## Ag2GaAlO4 (P-3m1), O 1s core level, reference: IrO2, in space group 136
r2SCAN meta-GGA results
binding energy from the valence band top: 529.23 eV
binding energy shift: -0.77 eV
initial state part of the shift: -2.26 eV
screening part of the shift: 1.49 eV

## K2CuVS4 (Fddd), at 300 kelvin
r2SCAN+rVV10 results
frequency below which heat is carried (50%): 47 cm-1
frequency below which heat is carried (90%): 155 cm-1